Formula, Symmetry, Functional, Formation energy [eV atom⁻¹]
AlGa3NPAs2, No. 8, DFT-PBEsol, -0.4